Calculated properties

We ran r2SCAN+U on Co6OF11 (Amm2) and found that its volume is 11.5 Å³ per atom. When Cs4KGdS4 (I-4) is calculated with PBE, the density is 3.57 g/cm³, the energy above competing phases is 54 meV/atom and the cohesive energy is 3.29 eV/atom. We ran r²SCAN on TlBaLaCuO5 (P21) and found that its largest atomic moment is 0.50 μB, its magnetisation is 0.00 T and its lead of parallel spins over the best other order is -79.5 meV per magnetic atom. When Li8MgGe (R3m) is calculated with PBE, the density is 1.39 g/cm³, the energy above competing phases is 36 meV/atom, the cohesive energy is 1.95 eV/atom and the states at Fermi level is 0.30 per eV per atom. When Li4ZnBeO4 (C2) is calculated with r²SCAN, the energy of formation is -2.05 eV per atom. We ran HSE06 on Tl2ThF6 (P-62m) and found that its computed band gap is 4.78 eV. When LiVH2 (C2/m) is calculated with r²SCAN, the density is 3.22 g/cm³, the cohesive energy is 2.97 eV/atom and the states at Fermi level is 0.20 per eV per atom. We ran PBE on Ga2Te3 (Cc) and found that its energy of formation is -0.32 eV per atom. As measured, Ga2Te3 (α, F-43m) has a formation enthalpy of -239 kJ/mol. When Li2CaTa2O7 (I4/mmm) is calculated with r2SCAN+rVV10, the density is 6.34 g/cm³, the energy above competing phases is 33 meV/atom and the cohesive energy is 6.56 eV/atom. When InCr2O4 (Fd-3m) is calculated with r²SCAN, the volume is 11.7 Å³ per atom. When RbNbO3 (R3m) is calculated with r2SCAN+rVV10, the density is 5.57 g/cm³ and the cohesive energy is 5.99 eV/atom. When TiAg (P4/mmm) is calculated with r²SCAN, the density is 7.57 g/cm³, the energy above competing phases is 126 meV/atom, the cohesive energy is 3.71 eV/atom and the states at Fermi level is 0.71 per eV per atom. When Cs2HgMnCl6 (Fm-3m) (pair: Hg Mn) is calculated with a learned potential, in random cells that it relaxed and DFT didn't, the ordering energy by a learned potential is -6 meV per atom. We ran r²SCAN on AgSrSF (P4/nmm) and found that its volume is 18.8 Å³ per atom. We ran r²SCAN on CaAuGe (P-6m2) and found that its shear modulus is 39 GPa and its Young's modulus is 98 GPa. We ran r²SCAN on Ac3NS3 (Pmmn) and found that its volume is 28.4 Å³ per atom.